Compound, System, Functional, Remark, Result
the reaction Al(C2H5)(CH3)* → Al(C2H5)* + CH3* on Al-terminated D023-ZrAl3(110), -, RPBE//rev-vdW-DF2, this method puts whole depositions too far uphill, reaction energy (each species adsorbed separately) -0.29 eV
the reaction N(CH3)2* → CH3NCH2* + H* on Co/Si-terminated CoSi2(110), -, RPBE//rev-vdW-DF2, not checked against measurements, reaction energy (each species adsorbed separately) 0.12 eV
"fluorinated α-Al2O3(0001), with 10.2 F per nm²", "ligand transfer F* + Al(CH3)3 → CH3* + AlF(CH3)2, which hands CH3 to a top Al atom (originally bonded to 2 O and 2 F; already with 2 CH3 in place of as many F), 1.37 nm² cell", ωB97M-V//r2SCAN+rVV10, not checked against measurements; a state may be metastable; the starting surface has a lower form, "reaction energy (from the separated reactants to the separated products, in the surface's lowest form found) 1.15 eV"
reaction TiCpCl3* → TiCpCl2* + Cl* on Si/Ti-terminated Ti5Si3(0001), -, RPBE//rev-vdW-DF2, "this method puts whole depositions too far uphill; the program warned about an electronic state; an adsorbate's ring lies on the surface, and has nearly left its metal", reaction energy (each species adsorbed separately) -1.79 eV
*CHCHCCHCCH → *CHCHCCHCC + *H over Ir(100), -, rev-vdW-DF2, not checked against measurements, reaction energy (each species adsorbed separately) 0.18 eV
H transfer to the surface (Si3H8* → SiH3SiH2SiH2* + H*) on the Si-terminated TaSi2(10-12) slab with a preadsorbed I layer of 6.5 atoms nm⁻², supercell area of 1.53 nm², r2SCAN+rVV10//rev-vdW-DF2, not checked against measurements; the surface itself rearranges; an adsorbed state may be short-lived; it may split as it lands; the search may have missed a lower arrangement of the layer, reaction energy (each species adsorbed separately) 1.07 eV
a-SrTiO3, "reaction Ti-O + NH3 → Ti-NH2 + H-O of one molecule with one Ti-O bond, one site chosen for a low-lying TS, bond length 1.77 Å, attacked Ti neighbors: 5 O, leaving O neighbors: 1 Ti + 3 Sr, angles to the bond: 91°, 100°, 147°", r2SCAN on r2SCAN+rVV10 geometries, the same calculation in r2SCAN+rVV10 missed its lab check on reaction energies; a learned potential made the glass; other bonds change too; the search is unsure in glasses with a metal; the attacked bond doesn't fully break, "reaction energy (from the free gas and the empty glass, negative if favourable) 0.33 eV"
β-Si3N4 (0001) slab with 6.0 surface NH2 and 6.0 surface NH per square nanometer, "etch step (*N)2SiF2 + HF(g) → (*N)SiF3 + *NH (HF breaking the Si-N back bond; once the site has reacted with 1 HF; the site also has a dative bond to *NH2), 1.50 nm² supercell", r2SCAN+rVV10, not checked against measurements; other bonds change too, "reaction energy (from the separated reactants to the product, at the best site found) -1.63 eV"
(10-10) face of α-quartz SiO2 carrying 7.6 vicinal silanol groups per nm², "etch step (*O)3Si(OH) + HF(g) + NH3(g) → (*O)3SiF + H2O(g) + NH3(g) (HF replacing OH, with NH3 as the proton's relay), cell area 1.31 nm²", HSE06-D3(BJ)//r2SCAN+rVV10 with a ωB97M-V cluster correction, not checked against measurements, "reaction energy (from the separated reactants to the separated products) 0.05 eV; reaction energy (from the separated reactants to the adsorbed products, before desorption) -1.13 eV; desorption energy of both gaseous products 1.18 eV"
bond-breaking step that turns adsorbed CH3CH2CH2CH into adsorbed CH3CH2CH2C plus hydrogen adatom on Al/Ru-terminated RuAl(110), -, r2SCAN+rVV10//rev-vdW-DF2, not checked against measurements; the slab's lower magnetic state isn't used, reaction energy (each species adsorbed separately) -0.88 eV
bond-breaking step that turns adsorbed H2O into adsorbed OH plus hydrogen adatom on Hf/N-terminated HfN(100), -, RPBE//rev-vdW-DF2, not checked against measurements, reaction energy (each species adsorbed separately) -1.49 eV
"fluorinated β-Ga2O3(010), θ(F) = 11.6 nm⁻²", "ligand transfer F* + GeCl4 → Cl* + GeFCl3, which hands Cl to a top Ga atom (originally bonded to 3 F and 2 O), 1.37 nm² supercell", rev-vdW-DF2//r2SCAN+rVV10, "not checked against measurements; the ligand ends on another atom; the surface is metastable, as it has a lower form", reaction energy (from the most strongly bound state found to the separated products) 0.75 eV
bare MgO(100), "etch step COF2(g) → COF (on 1 Mg and 1 O) + F (on 2 Mg), with the surface's Mg-O parted (COF2 breaking its C-F bond), 1.41 nm² cell", HSE06-D3(BJ)//r2SCAN+rVV10, not checked against measurements; the product is barely a minimum, reaction energy (from the separated reactants to the product) -0.73 eV
the reaction CH3C* → CH2C* + H* on Rh(100), -, rev-vdW-DF2, not checked against measurements, reaction energy (each species adsorbed separately) 0.14 eV
*HN(CH3)2 → *N(CH3)2 + *H over Pt(111), -, r2SCAN+rVV10//rev-vdW-DF2, not checked against measurements, reaction energy (each species adsorbed separately) 0.54 eV
Si22C22O33H66 supercell representing low-k OSG (SiCOH) with one terminal methyl per Si, "reaction Si-CH3 + H2S → Si-SH + CH4 of one molecule with one Si-CH3 bond, one 1.84 Å bond taken as representative, with the attacked Si bonded to O at 1.63, 1.63, 1.63 Å and C at 1.84 Å and the leaving C bonded to 3 H and 1 Si at 111°, 111° and 111° to the bond", rev-vdW-DF2 on r2SCAN+rVV10 geometries, the same calculation in r2SCAN+rVV10 missed its lab check on reaction energies; the glass is a bond-switching model, "reaction energy (from the free gas and the empty glass, with the by-product removed to the gas, negative if favourable) -0.64 eV"